Relaxed structures from a DFT study of an ordered monolayer of the phosphonic acid C8H19O3P (R-PO(OH)2 → RPO3H* + ½ H2, R = octyl) on bare Re(0001)

They can include metastable forms, forms that only their symmetry keeps from distorting, and reference structures, such as a clean host or a free molecule. Many lattices were held, and may come from another functional. Learned potentials proposed many of the starting structures, and made any amorphous part.

A slab (8 C, 18 H, 3 O, 1 P and 12 Re atoms), relaxed in rev-vdW-DF2 with the first 6 atoms held:
42
Lattice="0 4.7658 0 -4.1273 -2.3829 0 0 0 42" pbc="T T F"
Re -1.376 -0.794 1
Re -2.752 1.589 1
Re 0 1.589 1
Re -2.752 -1.589 3.226
Re -1.376 0.794 3.226
Re 0 3.177 3.226
Re -1.383 -0.793 5.534
Re -2.764 1.595 5.537
Re -0.006 1.595 5.534
Re -1.383 0.801 7.622
Re -2.76 -1.582 7.65
Re -0.006 3.177 7.664
O -4.052 0.87 9.848
O -2.885 -1.567 9.868
O -1.315 0.608 10.042
H -2.063 -0.079 10.102
P -4.006 2.297 10.377
C -3.86 2.213 12.172
H -2.852 1.792 12.337
H -0.908 2.792 12.295
H -3.846 -1.526 12.578
H -1.761 -0.53 12.854
C -0.779 3.727 12.87
H -3.504 0.536 14.294
C -0.37 3.409 14.309
H -1.512 1.583 14.491
H -0.228 4.352 14.871
C -1.346 2.514 15.066
H -2.333 3.012 15.13
H -3.991 -0.712 16.393
C -0.852 2.164 16.47
H -1.98 0.332 16.695
H -0.677 3.097 17.038
C -1.797 1.266 17.261
H -2.783 1.761 17.351
H -0.299 0.403 18.555
C -1.27 0.923 18.655
H -2.449 -0.884 18.96
H -1.055 1.859 19.201
C -2.225 0.063 19.476
H -3.183 0.582 19.644
H -1.8 -0.182 20.463

A slab (8 C, 18 H, 3 O, 1 P and 12 Re atoms), relaxed in rev-vdW-DF2 with the first 6 atoms held:
42
Lattice="0 4.7658 0 -4.1273 -2.3829 0 0 0 42" pbc="T T F"
Re -1.376 -0.794 1
Re -2.752 1.589 1
Re 0 1.589 1
Re -2.752 -1.589 3.226
Re -1.376 0.794 3.226
Re 0 3.177 3.226
Re -1.391 -0.787 5.525
Re -2.761 1.596 5.549
Re -0.014 1.593 5.532
Re -0.017 3.183 7.624
Re -2.767 -1.586 7.652
Re -1.383 0.797 7.664
O -1.414 0.901 9.855
O -2.853 3.076 9.871
O -3.948 0.752 10.044
H -3.729 -0.239 10.106
P -2.63 1.652 10.376
C -2.498 1.737 12.174
H -1.524 -0.184 12.302
H -1.632 2.4 12.349
H -3.386 2.259 12.57
H -3.206 -0.203 12.844
C -2.275 0.394 12.871
C -1.811 0.583 14.317
H -0.888 1.196 14.314
H -0.806 3.445 14.51
H -2.561 1.179 14.872
H -2.464 -1.317 15.121
C -1.538 -0.712 15.075
H -0.086 0.144 16.425
C -1.011 -0.463 16.487
H -0.001 2.405 16.729
H -1.738 0.158 17.044
C -0.719 3.037 17.287
H -1.645 2.436 17.374
H -3.356 1.529 18.579
C -0.164 3.33 18.681
H -3.317 -0.977 18.998
H -0.868 3.987 19.221
C -4.022 -0.303 19.511
H -0.823 1.512 19.687
H -3.593 -0.05 20.494

A slab (8 C, 18 H, 3 O, 1 P and 12 Re atoms), relaxed in rev-vdW-DF2 with the first 6 atoms held:
42
Lattice="0 4.7658 0 -4.1273 -2.3829 0 0 0 42" pbc="T T F"
Re -1.376 -0.794 1
Re -2.752 1.589 1
Re 0 1.589 1
Re -2.752 -1.589 3.226
Re -1.376 0.794 3.226
Re 0 3.177 3.226
Re -1.386 -0.792 5.533
Re -2.767 1.594 5.55
Re -0.009 1.596 5.524
Re -1.379 0.795 7.621
Re -2.76 -1.588 7.65
Re -0.014 3.177 7.67
O -4.098 0.897 9.903
O -2.665 3.072 9.859
O -1.554 0.748 9.968
H -1.752 -0.243 10.07
P -2.857 1.645 10.369
C -2.759 1.723 12.169
H -3.947 -1.24 12.267
H -1.754 2.136 12.369
H -2.768 0.694 12.571
C -3.82 -2.173 12.845
H -0.671 -0.303 12.818
C -3.424 -1.852 14.287
H -2.432 -1.358 14.277
H -0.438 2.357 14.482
H -3.279 1.97 14.848
C -0.277 1.418 15.046
H -1.265 0.922 15.099
H -2.929 -0.137 16.387
C -3.916 -0.635 16.456
H -0.929 3.569 16.716
H -3.735 -1.576 17.008
C -0.735 2.628 17.265
H -1.717 2.125 17.356
H -3.355 1.09 18.556
C -0.198 2.954 18.659
H -1.379 -0.011 18.986
H -4.107 -0.371 19.192
C -1.148 3.806 19.495
H -2.103 3.282 19.665
H -0.72 4.048 20.481

A slab (16 C, 36 H, 6 O, 2 P and 28 Re atoms), relaxed in rev-vdW-DF2 with the first 14 atoms held:
88
Lattice="-6.8788 -7.1486 0 4.1273 -2.3829 0 0 0 42" pbc="T T F"
Re -2.752 -7.943 1
Re -4.127 -5.56 1
Re -1.376 -5.56 1
Re -2.752 -3.177 1
Re 0 -3.177 1
Re 2.751 -3.177 1
Re 1.376 -0.794 1
Re -5.503 -6.354 3.226
Re -2.751 -6.354 3.226
Re 0 -6.354 3.226
Re -1.376 -3.971 3.226
Re 1.376 -3.971 3.226
Re 0 -1.589 3.226
Re 2.752 -1.589 3.226
Re -2.777 -7.945 5.539
Re -1.395 -5.569 5.518
Re -2.78 -3.174 5.522
Re -0.009 -3.17 5.529
Re 1.356 -0.795 5.538
Re -4.146 -5.554 5.554
Re 2.735 -3.171 5.564
Re -5.513 -6.362 7.631
Re -2.76 -6.353 7.644
Re -1.396 -3.975 7.579
Re 1.346 -3.976 7.64
Re -0.004 -6.335 7.678
Re -0.032 -1.604 7.661
Re 2.741 -1.587 7.686
O -2.859 -6.368 9.836
O 0.152 -6.393 9.868
O -0.271 -1.736 9.926
O 2.84 -1.712 9.917
O -5.405 -6.135 10.042
O 1.34 -3.778 10.048
H -2.029 -7.838 10.113
H 0.619 -3.061 10.126
P -3.963 -5.448 10.366
P 2.787 -3.142 10.432
H -1.605 -5.281 11.864
C -3.753 -5.456 12.15
C 2.833 -3.156 12.244
H -2.399 -3.779 12.337
H 0.862 -0.582 12.316
H -3.824 -6.511 12.469
C -2.386 -4.867 12.53
H -1.389 -1.833 12.544
H -2.75 -8.609 12.627
H -4.58 -4.908 12.633
H 1.929 -2.637 12.614
C -0.017 -0.163 12.839
H 0.119 -5.053 13.715
C -2.029 -5.152 13.985
H -2.068 -6.247 14.157
H -0.613 -3.537 14.249
C 0.11 -0.406 14.347
H -4.612 -7.43 14.374
C -0.652 -4.635 14.393
H 0.06 -1.495 14.543
H -2.798 -4.722 14.654
H -5.419 -5.911 14.771
C -5.467 -7.005 14.936
H 3.369 -2.348 14.875
H -2.281 -2.503 15.631
C -0.308 -4.973 15.842
H -0.357 -6.071 15.977
H 1.11 -3.371 16.156
C 1.061 -4.469 16.291
C -5.272 -7.301 16.423
H -3.112 -7.192 16.356
H -1.089 -4.559 16.508
H 1.552 -1.246 16.589
H -3.892 -5.681 16.827
H -6.107 -6.866 17.005
C -3.941 -6.779 16.965
H -0.577 -2.319 17.553
C 1.38 -4.818 17.745
H -2.795 -3.533 17.868
H 2.792 -3.206 18.131
C -1.381 -1.922 18.194
H -1.521 -6.969 18.35
C -3.697 -7.114 18.437
H 0.591 -4.407 18.401
H -3.738 -8.21 18.571
H -2.321 -5.483 18.9
H -4.522 -6.704 19.048
C -2.359 -6.584 18.953
H -1.156 -2.207 19.234
H -2.183 -6.873 20

A slab (16 C, 36 H, 6 O, 2 P and 28 Re atoms), relaxed in rev-vdW-DF2 with the first 14 atoms held:
88
Lattice="-6.8788 2.3829 0 -5.503 -4.7658 0 0 0 42" pbc="T T F"
Re -8.255 -3.177 1
Re -5.503 -3.177 1
Re -9.63 -0.794 1
Re -6.879 -0.794 1
Re -4.127 -0.794 1
Re -1.376 -0.794 1
Re -5.503 1.589 1
Re -6.879 -3.972 3.226
Re -11.006 -1.589 3.226
Re -8.255 -1.589 3.226
Re -5.503 -1.589 3.226
Re -2.752 -1.589 3.226
Re -6.879 0.794 3.226
Re -4.127 0.794 3.226
Re -8.242 -3.183 5.549
Re -9.627 -0.808 5.524
Re -6.873 -0.806 5.527
Re -4.13 -0.794 5.521
Re -1.362 -0.793 5.518
Re -5.501 -3.186 5.56
Re -5.496 1.592 5.554
Re -8.243 -1.578 7.641
Re -5.478 -1.601 7.648
Re -2.748 -1.59 7.581
Re -6.896 0.799 7.623
Re -4.124 0.778 7.638
Re -6.894 -3.975 7.691
Re -10.978 -1.594 7.687
O -6.938 0.839 9.807
O -6.945 -3.798 9.912
O -10.95 -1.776 9.895
O -5.44 -1.663 9.902
O -7.985 -1.479 10.012
H -7.687 -0.494 10.04
H -4.679 -0.305 10.114
O -4.402 0.682 10.064
P -6.695 -2.393 10.418
P -5.718 1.585 10.384
H -1.205 -0.386 12.047
H -7.729 0.292 12.134
C -6.662 -2.347 12.239
C -5.965 1.548 12.181
H -8.755 -1.897 12.514
H -6.285 -1.349 12.526
C -7.426 1.267 12.549
H -8.382 -3.617 12.572
H -5.894 -3.071 12.564
H -11.127 -2.25 12.588
H -5.299 0.778 12.61
C -8.019 -2.626 12.901
H -2.912 -0.707 13.842
H -9.402 -0.04 13.877
C -7.685 1.253 14.05
C -2.269 -1.453 14.346
C -7.991 -2.56 14.436
H -0.531 -0.156 14.498
H -7.028 0.507 14.54
H -10.091 -2.102 14.676
H -4.221 0.943 14.717
H -7.252 -3.283 14.828
H -7.631 -1.564 14.755
C -9.362 -2.837 15.065
H -4.336 -2.792 15.609
H -4.72 -1.072 15.573
C -2.614 -1.5 15.83
C -4.086 -1.823 16.084
H -2.36 -0.531 16.299
H -8.854 0.134 16.334
C -9.407 -2.811 16.596
H -11.522 -2.375 16.754
H -5.639 0.672 16.776
H -8.685 -3.542 17.006
H -9.07 -1.825 16.966
C -5.298 1.654 17.155
H -6.203 -3.161 17.35
H -6.576 -1.429 17.318
C -4.456 -1.874 17.565
C -5.933 -2.188 17.793
H -4.2 -0.909 18.037
H -3.828 -2.629 18.07
C -5.375 1.656 18.683
H -0.631 -0.296 18.841
H -6.189 -2.225 18.864
H -7.118 0.354 18.876
H -10.544 -2.129 19.067
H -4.657 0.919 19.088
C -6.779 1.348 19.208
H -6.812 1.362 20.308

A slab (16 C, 36 H, 6 O, 2 P and 28 Re atoms), relaxed in rev-vdW-DF2 with the first 14 atoms held:
88
Lattice="-6.8788 -7.1486 0 4.1273 -2.3829 0 0 0 42" pbc="T T F"
Re -2.752 -7.943 1
Re -4.127 -5.56 1
Re -1.376 -5.56 1
Re -2.752 -3.177 1
Re 0 -3.177 1
Re 2.751 -3.177 1
Re 1.376 -0.794 1
Re -5.503 -6.354 3.226
Re -2.751 -6.354 3.226
Re 0 -6.354 3.226
Re -1.376 -3.971 3.226
Re 1.376 -3.971 3.226
Re 0 -1.589 3.226
Re 2.752 -1.589 3.226
Re -2.773 -7.945 5.539
Re -1.39 -5.565 5.515
Re -2.778 -3.175 5.524
Re -0.007 -3.171 5.531
Re 1.355 -0.79 5.536
Re -4.152 -5.555 5.561
Re 2.734 -3.174 5.555
Re -2.747 -6.355 7.621
Re -1.392 -3.978 7.584
Re 1.347 -3.972 7.643
Re -5.515 -6.362 7.675
Re 0.007 -6.343 7.681
Re -0.037 -1.599 7.655
Re 2.736 -1.586 7.66
O -3.929 -4.1 9.846
O -2.887 -6.437 9.91
O -5.432 -6.252 9.916
O -0.263 -1.693 9.931
O 2.834 -1.663 9.93
H -3.089 -7.425 10.045
O 1.35 -3.728 10.044
H 0.628 -3.008 10.12
P -4.17 -5.516 10.35
P 2.797 -3.104 10.439
H -1.826 -5.21 11.864
C -3.966 -5.484 12.139
H -2.69 -3.748 12.341
C 2.81 -3.134 12.25
H 0.831 -0.547 12.376
H -4.004 -6.532 12.486
C -2.628 -4.835 12.528
H -1.407 -1.816 12.532
H -0.693 -7.341 12.598
H 1.891 -2.63 12.604
H -2.795 -8.578 12.66
C -0.062 -0.131 12.877
H -0.117 -4.942 13.692
C -2.256 -5.116 13.981
H -2.253 -6.212 14.149
H -0.896 -3.455 14.242
C -0.894 -4.553 14.38
C 0.033 -0.366 14.389
H -4.693 -7.37 14.452
H -0.012 -1.454 14.589
H -3.035 -4.715 14.657
H -5.519 -5.855 14.82
H 3.277 -2.311 14.896
C -5.56 -6.948 14.996
H 1.625 -4.764 15.572
C -0.521 -4.885 15.823
H -0.544 -5.984 15.959
H 0.875 -3.256 16.1
C 0.846 -4.354 16.245
H -3.219 -7.096 16.424
C -5.378 -7.224 16.489
H -1.298 -4.486 16.504
H 1.454 -1.166 16.67
H -4.013 -5.587 16.874
C -4.052 -6.683 17.028
H -6.219 -6.786 17.06
H -0.765 -2.172 17.435
C 1.202 -4.686 17.694
H -2.962 -3.4 17.831
H 2.613 -3.06 18.028
C -1.55 -1.776 18.1
H -1.627 -6.834 18.4
H 0.428 -4.272 18.366
C -3.801 -6.993 18.504
H -3.829 -8.088 18.655
H -2.434 -5.343 18.927
C -2.464 -6.443 19.002
H -4.626 -6.582 19.112
H -1.289 -2.053 19.133
H -2.278 -6.71 20.053

A slab (8 C, 18 H, 3 O, 1 P and 16 Re atoms), relaxed in rev-vdW-DF2 with the first 8 atoms held:
46
Lattice="-2.7515 -4.7658 0 4.1273 -2.3829 0 0 0 42" pbc="T T F"
Re 1.376 -5.56 1
Re 0 -3.177 1
Re 2.751 -3.177 1
Re 1.376 -0.794 1
Re -1.376 -3.971 3.226
Re 1.376 -3.971 3.226
Re 0 -1.589 3.226
Re 2.752 -1.589 3.226
Re 1.364 -5.543 5.528
Re 2.731 -3.174 5.527
Re 1.344 -0.784 5.522
Re -0.016 -3.159 5.558
Re -1.398 -3.966 7.638
Re 2.733 -1.592 7.586
Re 1.348 -3.98 7.654
Re 0 -1.561 7.689
O 1.155 -4.084 9.879
O 0.188 -1.652 9.875
H 2.081 -5.358 10.188
O -1.331 -3.703 10.161
P 0.137 -3.07 10.428
H 2.568 -2.822 11.799
C 0.435 -2.995 12.204
H 1.779 -1.297 12.201
C 1.816 -2.368 12.474
H 0.391 -4.031 12.586
H -0.373 -2.427 12.697
H -2.493 -4.796 13.502
C 2.265 -2.539 13.925
H 0.902 -5.644 13.973
C 0.903 -6.728 14.201
H 2.266 -3.618 14.178
H 1.527 -2.074 14.607
H -0.635 -4.419 15.253
C 1.365 -6.938 15.643
H -1.385 -2.888 15.717
C -1.381 -3.973 15.941
H -0.006 -0.874 15.868
H 0.623 -6.493 16.334
H 1.208 -3.968 16.985
C -0.928 -4.186 17.386
H -0.909 -5.27 17.604
H 0.421 -2.481 17.559
C 0.444 -3.576 17.677
H -1.68 -3.753 18.071
H 0.777 -3.793 18.704

A slab (8 C, 18 H, 3 O, 1 P and 16 Re atoms), relaxed in rev-vdW-DF2 with the first 8 atoms held:
46
Lattice="-2.7515 -4.7658 0 4.1273 -2.3829 0 0 0 42" pbc="T T F"
Re 1.376 -5.56 1
Re 0 -3.177 1
Re 2.751 -3.177 1
Re 1.376 -0.794 1
Re -1.376 -3.971 3.226
Re 1.376 -3.971 3.226
Re 0 -1.589 3.226
Re 2.752 -1.589 3.226
Re 1.352 -5.546 5.524
Re -0.007 -3.165 5.542
Re 2.727 -3.172 5.547
Re 1.353 -0.798 5.527
Re -1.392 -3.952 7.585
Re 2.736 -1.583 7.641
Re 1.344 -3.986 7.686
Re -0.009 -1.562 7.656
O 1.145 -3.912 9.867
O 0.156 -1.491 9.883
H 3.361 -2.581 10.192
O 2.646 -1.853 10.169
P 1.182 -2.497 10.431
H -1.253 -2.76 11.769
H -0.474 -4.292 12.157
C 0.873 -2.595 12.205
C -0.513 -3.226 12.447
H 0.914 -1.567 12.606
H 1.675 -3.174 12.696
H 1.029 -5.561 13.432
H -2.389 -4.727 13.89
C -0.984 -3.078 13.894
C 1.744 -6.03 14.135
H -0.982 -2.004 14.167
H -0.263 -3.561 14.58
H 1.89 -1.196 15.152
C 1.261 -5.839 15.574
H 2.626 -2.735 15.606
H 1.258 -4.758 15.814
C 2.624 -1.653 15.844
H -2.137 -3.915 16.269
H 0.022 -1.666 16.863
C 2.155 -1.455 17.286
H 0.804 -3.161 17.419
H -0.619 -5.139 17.515
C 0.78 -2.068 17.555
H 2.9 -1.895 17.974
H 0.439 -1.868 18.583

A slab (8 C, 18 H, 3 O, 1 P and 16 Re atoms), relaxed in rev-vdW-DF2 with the first 8 atoms held:
46
Lattice="2.7515 4.7658 0 -5.503 0 0 0 0 42" pbc="T T F"
Re -2.751 1.589 1
Re 0 1.589 1
Re -1.376 3.971 1
Re 1.376 3.971 1
Re -4.127 0.794 3.226
Re -1.376 0.794 3.226
Re -2.751 3.177 3.226
Re 0 3.177 3.226
Re -2.753 1.58 5.524
Re 0.005 1.591 5.548
Re -1.365 3.978 5.531
Re 1.365 3.974 5.533
Re -1.387 0.808 7.63
Re -2.751 3.177 7.579
Re -4.133 0.779 7.668
Re 0.007 3.174 7.677
O -4.265 0.702 9.85
O -1.349 0.975 9.996
O 0.102 3.054 9.975
H -1.602 0.049 10.257
P 0.13 1.588 10.402
H -2.479 4.037 11.911
C 0.218 1.428 12.199
H -4.246 1.705 12.453
H -0.446 2.168 12.675
C 2.671 4.759 12.672
H 1.575 4.62 12.758
H -2.39 2.29 13.739
H -1.059 4.484 13.862
C -2.156 4.426 14.004
C -2.528 3.044 14.54
H -5.156 0.431 14.759
H -3.608 3.022 14.788
H -1.982 0.495 15.501
H -0.635 2.636 15.498
C -1.712 2.628 15.763
C -2.089 1.25 16.306
H -3.162 1.244 16.582
H -1.83 3.384 16.562
H -0.183 0.83 17.235
H 1.225 3.436 17.268
C -1.255 0.823 17.514
C 1.111 4.209 18.046
H -1.364 1.577 18.315
H 0.058 4.191 18.374
H 1.734 3.914 18.905

A slab (8 C, 18 H, 3 O, 1 P and 16 Re atoms), relaxed in rev-vdW-DF2 with the first 8 atoms held:
46
Lattice="-2.7515 -4.7658 0 4.1273 -2.3829 0 0 0 42" pbc="T T F"
Re 1.376 -5.56 1
Re 0 -3.177 1
Re 2.751 -3.177 1
Re 1.376 -0.794 1
Re -1.376 -3.971 3.226
Re 1.376 -3.971 3.226
Re 0 -1.589 3.226
Re 2.752 -1.589 3.226
Re 1.352 -5.554 5.548
Re -1.381 -5.549 5.542
Re -0.022 -3.18 5.525
Re 2.728 -3.163 5.524
Re 1.363 -3.967 7.641
Re -1.384 -3.948 7.648
Re -0.014 -1.57 7.583
Re 2.721 -1.603 7.694
O -1.207 -3.852 9.879
O 2.533 -1.498 9.921
O 1.31 -4.201 10.011
H 2.025 -4.927 10.086
P -0.143 -4.827 10.408
H -0.771 -2.633 12.104
C -0.221 -4.727 12.211
H -1.197 -5.163 12.494
H 0.917 -2.907 12.528
H 0.563 -5.375 12.643
C -0.108 -3.278 12.71
H 2.947 -3.465 13.932
C -0.486 -3.112 14.183
H -1.488 -3.553 14.351
H 0.496 -1.204 14.484
C -0.511 -1.645 14.615
H 0.213 -3.683 14.826
H 2.378 -1.818 15.763
C 3.155 -3.816 16.057
H 2.163 -4.287 16.195
H 1.308 -6.631 16.305
C 3.071 -2.341 16.452
H -0.286 -1.961 16.747
H -0.896 -4.857 17.58
C 2.612 -2.115 17.893
H 1.624 -2.591 18.038
H 0.769 -4.923 18.202
C -0.222 -5.401 18.265
H 3.304 -2.634 18.582
H -0.598 -5.257 19.289
